Computed values

(10-10)-oriented β-Si3N4 with surface concentrations of 4.5 × 10¹⁴ NH2/cm² and 4.5 × 10¹⁴ NH/cm², Al atom (bonded to 3 C, and to N of the surface) of intact adsorbed AlMe3, surface coverage 0.76 nm⁻² / HSE06 ΔSCF on r2SCAN+rVV10 geometries (remark: not checked against measurements) / XPS chemical shift of Al 2p3/2 with respect to Al bound to 3 C in gaseous trimethylaluminium -2.85 eV
diamond cubic Si (Fd-3m), interstitial Be, charge +1, spin 1/2, about D3d symmetry, nucleus: Si with 4 Si at 2.35 to 2.37 Å, 4.47 Å from the atom with the most spin, mean of 6 alike / HSE06 (remark: the isotropic part lacks core polarization) / A_iso(²⁹Si) -19.9 MHz / silicon-29 dipolar hyperfine coupling constant (A∥ − A_iso)/2 0.39 MHz
a shorted capacitor of polar (Pca21) Hf0.5Zr0.5O2 (111) between Pt(111) electrodes, 6 cation planes thick, ordered alloy, fcc Pt strained to fit the film, abrupt single-domain model, polarization counted from cubic fluorite, with 1/2 O added and 1/2 H added for each outermost cation at its top interface / LDA on r2SCAN+rVV10 geometries (remark: not checked against measurements; an electrode reconstructed) / ΦBn(P↑) − ΦBn(P↓), averaged over both interfaces 0.00 eV / energy difference between polarization states (up minus down) -0.21 J/m2
PtSe2 (P-3m1), (0001) surface, 1T polytype, 21.2 Å slab, relaxed in the 1×1 cell, cut between atomic planes 2.70 Å apart, with Se outermost on both sides, for the Pt atom 1.31 Å below the outermost atom / r2SCAN+rVV10 / z − z_bulk (z along the outward surface normal) 0.01 Å / lateral atomic relaxation from the bulk-truncated position 0.00 Å / QTAIM atomic charge 0.16 e / closest Pt-Se contact 2.51 Å
InN (space group P63mc) doped with 2.0×10²¹ cm⁻³ Ge (6.25% of the In sublattice), periodically doped with neutral impurities, r2SCAN cell parameters from before doping, excluding SOC / HSE06 on r2SCAN geometries (remark: not checked against measurements) / band velocity at EF normalised to the undoped value after correction for band folding by the dopant array 1.01 / spectral weight of the band crossing EF after unfolding 91 % / relative Ge weight in the band's Fermi-surface states 3.9 % / projection of the pristine host band onto the atom the dopant replaces, at the Fermi surface 2.5 %
nickel segregated at the Mo(110)∥Ti(0001) coincidence interface, 1 solute per 1.05 nm², 15:14 surface unit cell match, twist angle 0.4°, Ti strain 1.4% and -0.6% / PBEsol (remark: the same calculation in r2SCAN missed its lab check; an idealized interface, with no sites tried inside the Ti; the partner has distorted; may depend strongly on the coverage) / change in ideal work of separation per segregant atom, Rice-Wang thermodynamic model, segregant on the Ti fracture surface (negative if embrittling) 1.09 eV
antiferroelectric PbZrO3, W_{Pb} defect, Wyckoff position 4h, coordinated by 8 O at 2.73 Å on average / HSE06 (remark: this charge state isn't settled) / nearest-neighbor W-O distance (charge state +4) 1.83 Å / tungsten displacement from the lattice site in the +4 charge state 0.51 Å / nearest-neighbor W-O distance (charge state +2) 2.01 Å / tungsten displacement from the lattice site in the +2 charge state 0.74 Å / nearest-neighbor W-O distance (charge state -1) 2.04 Å / tungsten displacement from the lattice site in the -1 charge state 1.32 Å
Au (No. 225), yttrium diffusing by the vacancy mechanism, substitutional on the Au site, paired with V_Au / PBEsol on r2SCAN geometries (remark: not checked against measurements) / migration energy for three-dimensional diffusion 0.60 eV / energy of the highest solute–vacancy exchange transition state above the lowest-energy solute–vacancy pair 0.60 eV / Eb(solute–vacancy), with Eb > 0 for attraction 0.02 eV
antipolar orthorhombic (Pbca) Hf0.5Zr0.5O2 with Tb on 18.8% of the cation sites and compensating vacancies on 4.69% of the O sites, stress-free, one quasi-random Hf13Zr13Tb6O61 cell / PBEsol (remark: not checked against measurements; the polar phase is strongly distorted; a more distorted form of the stress-free polar phase is lower; the antipolar phase is strongly distorted; a more distorted form of the stress-free antipolar phase is lower) / total energy difference with respect to the polar Pca2_1 polymorph -16.3 meV per formula unit
Si3H8 adsorbed on Ni-terminated δ-Ni2Si(100) (axes b < a < c) precovered with 13.4 Si per nm², 1.05 nm² cell / r2SCAN+rVV10//rev-vdW-DF2 (remark: the same calculation in rev-vdW-DF2 missed its lab check on clean surfaces; an adsorbate has partly split; it may split as it lands; it binds differently on the clean surface) / change in E_ads with respect to the pristine surface (positive = less strongly bound) 3.35 eV
zinc and tungsten co-doped AlN, rocksalt phase, at 12.5% and 4.17% of the cation sites, respectively, unstressed, disorder represented by a single Al40Zn6W2N48 quasirandom cell / HSE06 on r2SCAN+rVV10 geometries (remark: the same calculation in r2SCAN+rVV10 missed its lab check) / ΔE vs. wurtzite (B4) 296.8 meV per formula unit
rhombohedral LaAlO3 (R-3c), Sn on Al's site, in its lowest form at each charge / HSE06 (remark: rough, as the host's stress is far from linear; a charge isn't stable at this strain; not checked against measurements) / formation energy at -1% strain under [100] uniaxial stress relative to the unstrained crystal, charge state -1, energetically most favourable orientation, Fermi level at the valence band maximum -46 meV